Calculated properties

Calculations on Al2BP3 (P3m1) (under uniaxial strain of +3% in the [0001] direction) with WC yield a strain energy per atom of 10.12 meV/atom and a uniaxial stress (+ tensile, − compressive) of 6.166 GPa.

Calculations on Ba2Ag2S2Se (C2/m) with AM05 yield a volume of 28 A^3/atom.